Calculated properties

Calculations on ordered Rb0.5K0.5Ba2BiO5 (space group C2/m) with r2SCAN+D4 yield an electron effective mass of 0.76 electron masses.
With HISS, we obtain for GeNaP (space group P63mc) an electron effective mass of 0.28 electron masses.
Calculations on AsPSr2Zn (space group P21/m) with HISS (remark: doubtful) yield an electron effective mass of 0.18 electron masses.
With PBEsol, we obtain for ordered MgAl0.5Ga1.5O4 (space group R-3m) an electron effective mass of 0.30 electron masses.
Calculations on ordered CsNa0.5Li0.5Te0.25Se0.75 (space group Fmm2) with LDA yield an electron effective mass of 0.23 electron masses.
With r2SCAN+rVV10, we obtain for Zr2Pt3Se10 (space group C2/m) (remark: doubtful) an electron effective mass of 0.68 electron masses.
With PBEsol+D3(BJ), we obtain for ordered Hg0.25Zn0.75Te (space group Cm) an electron effective mass of 0.05 electron masses.
With PBEsol, we obtain for MgSe4SiTl2 (space group I-42m) an electron effective mass of 0.28 electron masses.
Calculations on BiSbSc2Te6 (space group Pm) with r2SCAN+rVV10 (remark: doubtful) yield an electron effective mass of 0.86 electron masses.
Calculations on Cl2O2Pb2Zn (space group C2/m) with vdW-DF-cx yield an electron effective mass of 0.44 electron masses.
Calculations on In3P2Sb (space group Cmc21) with HISS+SOC yield an electron effective mass of 0.07 electron masses.
With MS0, we obtain for PoBiBr (space group P3m1) an electron effective mass of 0.13 electron masses.
Calculations on a 2D slab of ordered GaSe0.5S0.5 (space group R3m) (3 layers) with LDA yield an electron effective mass of 0.40 electron masses.
With PBEsol, we obtain for ordered Hf0.25Zr0.75S2 (space group P2/m) (remark: doubtful) an electron effective mass of 0.61 electron masses.
Calculations on ordered Sc2Te2.25Se0.75 (space group Pm) with r2SCAN yield an electron effective mass of 0.87 electron masses.
Calculations on CaMgP2Se6 (space group R3) with MGGAC yield an electron effective mass of 0.71 electron masses.
With r2SCAN, we obtain for ThPbI5Br (space group Cc) (remark: doubtful) an electron effective mass of 0.83 electron masses.
Calculations on ordered GeS0.5Se0.25Te0.25 (space group R3m) with HSEsol yield an electron effective mass of 0.26 electron masses.
Calculations on AuCl6Cs2Cu (space group I4/mmm) with r2SCAN yield an electron effective mass of 0.30 electron masses.
With r2SCAN, we obtain for BaZnTiSe4 (space group P4/nbm) an electron effective mass of 1.23 electron masses.
With LDA, we obtain for Al2O5SSi2 (space group Cm) (remark: doubtful) an electron effective mass of 1.31 electron masses.
Calculations on Ga2Se3TeZn (space group C2) with LDA yield an electron effective mass of 0.12 electron masses.
Calculations on Pt2I3Br2Cl (space group P1) with PBEsol (remark: doubtful: the gap is so narrow that the bands may be inverted) yield an electron effective mass of 0.46 electron masses.
With optPBE-vdW, we obtain for Cs2NiCl5 (space group I4mm) (remark: doubtful) an electron effective mass of 2.05 electron masses.